DFT results

- NbS<sub>2</sub>/1L MoSSe (Se side down) contact: r2SCAN+rVV10 with HSE06 band edges (remark: this method failed a lab check: a barrier's change between two contacts, against spectra) electron injection barrier 1.80 eV, hole injection barrier 0.143 eV
- Al<sub>2</sub>O<sub>3</sub> (100) (C2/m) contacted by CuAu<sub>3</sub> (100) (Pm-3m): r2SCAN+rVV10 with HSE06 band edges (remark: this method failed a lab check: a barrier's change between two metals on one substrate) electron injection barrier 2.24 eV, hole injection barrier 4.40 eV
- Cu<sub>2</sub>MgSiSe<sub>4</sub> (010) (Pmn2<sub>1</sub>) contacted by WSi<sub>2</sub> (001) (I4/mmm): r2SCAN+rVV10 with HSE06 band edges (remark: this method failed a lab check: a barrier's change between two metals on one substrate) electron injection barrier 0.751 eV, hole injection barrier 1.37 eV
- SnSe<sub>2</sub> (0001) (P-3m1) contacted by MgB<sub>2</sub> (0001) (P6/mmm), fit 2: r2SCAN+rVV10 with HSE06 band edges (remark: this method failed a lab check: a barrier's change between two metals on one substrate) electron injection barrier 0.150 eV, hole injection barrier 1.12 eV
- BaTiO<sub>3</sub> (11-20) (R3m) contacted by Au (110) (Fm-3m): r2SCAN+rVV10 with HSE06 band edges (remark: this method failed a lab check: a barrier's change between two metals on one substrate) electron injection barrier 0.807 eV, hole injection barrier 2.86 eV
- Lu<sub>2</sub>SiO<sub>5</sub> (11-1) (C2/c) contacted by La (0001) (P6<sub>3</sub>/mmc), fit 2: r2SCAN+rVV10 with HSE06 band edges (remark: this method failed a lab check: a barrier's change between two metals on one substrate) electron injection barrier 1.43 eV, hole injection barrier 5.08 eV
- HfO<sub>2</sub> (100) (P4<sub>2</sub>/nmc) contacted by Ni (100) (Fm-3m), fit 3: r2SCAN+rVV10 with HSE06 band edges (remark: this method failed a lab check: a barrier's change between two metals on one substrate) electron injection barrier 2.50 eV, hole injection barrier 3.80 eV [experiment: Ni on HfO2: Schottky barrier for electrons = 3.4 eV (ALD film on (100) Si, internal photoemission)]
- Y3Ge5 on Ge(001): r2SCAN with HSE06 band edges electron injection barrier 0.395 eV, hole injection barrier 0.258 eV
- BP (111)B (F-43m) contacted by Zr (0001) (P6<sub>3</sub>/mmc): r2SCAN+rVV10 with HSE06 band edges (remark: this method failed a lab check: a barrier's change between two metals on one substrate) electron injection barrier 0.559 eV, hole injection barrier 1.39 eV
- GaSb (110) (F-43m) contacted by Ta<sub>2</sub>Ni (110) (I4/mcm): r2SCAN+rVV10 with HSE06 band edges (remark: this method failed a lab check: a barrier's change between two metals on one substrate) electron injection barrier 0.534 eV, hole injection barrier 0.0805 eV
- HfO<sub>2</sub> (210) (Pca2<sub>1</sub>) contacted by Au (111) (Fm-3m): r2SCAN+rVV10 with HSE06 band edges (remark: this method failed a lab check: a barrier's change between two metals on one substrate) electron injection barrier 3.24 eV, hole injection barrier 2.81 eV [experiment: Au on HfO2: Schottky barrier for electrons = 3.7 eV (ALD film on (100) Si, internal photoemission)]
- Sn(100) on YF3(111) (β-YF3 structure): r2SCAN+rVV10 with HSE06 band edges electron injection barrier 4.25 eV
- SnNb<sub>2</sub>O<sub>6</sub> (100) (C2/c) contacted by Pd (111) (Fm-3m): r2SCAN+rVV10 with HSE06 band edges (remark: this method failed a lab check: a barrier's change between two metals on one substrate) electron injection barrier 1.28 eV, hole injection barrier 1.20 eV
- monolayer WS2 on Sc(10-10): r2SCAN+rVV10 with HSE06 band edges (remark: this method failed a lab check: a barrier's change between two contacts, against spectra) electron injection barrier 0.699 eV, hole injection barrier 1.37 eV
- Cmcm Nb2B3(010) on I41/amd HfSiO4(100): r2SCAN+rVV10 with HSE06 band edges (remark: this method failed a lab check: a barrier's change between two metals on one substrate) electron injection barrier 1.99 eV, hole injection barrier 5.30 eV
- TiP<sub>2</sub>S<sub>6</sub> (100) (Fdd2) contacted by ScSe (100) (Fm-3m): r2SCAN+rVV10 with HSE06 band edges (remark: this method failed a lab check: a barrier's change between two metals on one substrate) electron injection barrier 0.459 eV, hole injection barrier 1.87 eV
- Cu<sub>3</sub>PSe<sub>4</sub> (110) (Pmn2<sub>1</sub>) contacted by Mg (10-10) (P6<sub>3</sub>/mmc): r2SCAN+rVV10 with HSE06 band edges (remark: this method failed a lab check: a barrier's change between two metals on one substrate) electron injection barrier 0.409 eV, hole injection barrier 0.662 eV
- AlP (110) (F-43m) contacted by CoSn (10-10) (P6/mmm): r2SCAN+rVV10 with HSE06 band edges (remark: this method failed a lab check: a barrier's change between two metals on one substrate) electron injection barrier 0.828 eV, hole injection barrier 1.44 eV
- P-3m1 Ta2C(10-10) on Pmc21 AlGaN2(010) [wurtzite (10-10)]: r2SCAN+rVV10 with HSE06 band edges (remark: this method failed a lab check: a barrier's change between two metals on one substrate) electron injection barrier 1.82 eV, hole injection barrier 2.57 eV
- RbI (100) (Fm-3m) contacted by Ti<sub>5</sub>Te<sub>4</sub> (110) (I4/m): r2SCAN+rVV10 with HSE06 band edges (remark: this method failed a lab check: a barrier's change between two metals on one substrate) electron injection barrier 1.70 eV, hole injection barrier 2.90 eV
- MgGeO<sub>3</sub> (110) (C2/c) contacted by MoC (10-10) (P-6m2): r2SCAN+rVV10 with HSE06 band edges (remark: this method failed a lab check: a barrier's change between two metals on one substrate) electron injection barrier 0.368 eV, hole injection barrier 4.22 eV
- P-6m2 WC(11-20) on I-42m Zr3GeO8(101): r2SCAN+rVV10 with HSE06 band edges (remark: this method failed a lab check: a barrier's change between two metals on one substrate) electron injection barrier 1.78 eV, hole injection barrier 3.94 eV
- BaO (100) (Fm-3m) contacted by YSi<sub>2</sub> (10-10) (P6/mmm): r2SCAN+rVV10 with HSE06 band edges (remark: this method failed a lab check: a barrier's change between two metals on one substrate) electron injection barrier 0.0235 eV, hole injection barrier 3.20 eV
- NiSi/InGaAs<sub>2</sub> (001) stack: r2SCAN with HSE06 band edges (remark: this method failed a lab check: a barrier's change between two contacts on one III–V crystal; this method failed a lab check: a barrier's change between two nitrides or other such compounds on Si or Ge) electron injection barrier 0.0809 eV, hole injection barrier 0.438 eV
- Au (111) in contact with Hf-terminated SrHfO<sub>3</sub> (010): r2SCAN+rVV10 with HSE06 band edges electron injection barrier 3.33 eV
- P-3m1 Co2AlSi2(0001) on Fm-3m Na2S(111): r2SCAN+rVV10 with HSE06 band edges (remark: this method failed a lab check: a barrier's change between two metals on one substrate) electron injection barrier 2.61 eV, hole injection barrier 0.975 eV
- CuZn (110) in contact with polar orthorhombic hafnia-structured HfO<sub>2</sub> (210): r2SCAN+rVV10 with HSE06 band edges electron injection barrier 2.55 eV
- InGaAs<sub>2</sub> (100) (P-4m2) [zincblende (110)] contacted by Ti (0001) (P6<sub>3</sub>/mmc): r2SCAN+rVV10 with HSE06 band edges (remark: this method failed a lab check: a barrier's change between two metals on one substrate) electron injection barrier -0.231 eV, hole injection barrier 0.790 eV
- Im-3m Nb(110) on I4/mmm La2O2Te(103): r2SCAN+rVV10 with HSE06 band edges (remark: this method failed a lab check: a barrier's change between two metals on one substrate) electron injection barrier 0.820 eV, hole injection barrier 1.80 eV
- Ru (0001) in contact with Mg-terminated KMgF<sub>3</sub> (001): r2SCAN+rVV10 with HSE06 band edges electron injection barrier 4.54 eV
- SiGe (110) (F-43m) contacted by Ta<sub>2</sub>GaC (0001) (P6<sub>3</sub>/mmc): r2SCAN+rVV10 with HSE06 band edges (remark: this method failed a lab check: a barrier's change between two metals on one substrate) electron injection barrier 0.571 eV, hole injection barrier 0.437 eV
- CaZn<sub>2</sub>As<sub>2</sub> (0001) (P-3m1) contacted by TaSe<sub>3</sub> (001) (P2<sub>1</sub>/m), fit 2: r2SCAN+rVV10 with HSE06 band edges (remark: this method failed a lab check: a barrier's change between two metals on one substrate) electron injection barrier 1.40 eV, hole injection barrier -0.191 eV